{"formula": "Ta5CrRu4", "sg": "P4/mmm", "xc": "r²SCAN", "elastic constant (C11) [GPa]": 456, "elastic constant (C12) [GPa]": 152, "elastic constant (C13) [GPa]": 184, "elastic constant (C33) [GPa]": 370, "elastic constant (C44) [GPa]": 83.0, "elastic constant (C66) [GPa]": 86.3}
{"formula": "RbOsSbO6", "sg": "Imma", "xc": "r²SCAN", "formation energy [eV per atom]": -1.46}
{"formula": "Bi6FeNb3O18", "sg": "P1", "xc": "r2SCAN+U", "volume [Å³ per atom]": 13.7}
{"formula": "La2CuScS5", "sg": "Pnma", "xc": "r²SCAN", "electrons per atom (filled shells, La 5d)": 1.8, "electrons per atom (filled shells, La 4f)": 0.2, "band centre from the valence band top (filled shells, La 4f) [eV]": -2.11, "electrons per atom (filled shells, Cu 3d)": 9.7, "band centre from the valence band top (filled shells, Cu 3d) [eV]": -1.87, "electrons per atom (filled shells, Sc 3d)": 1.6}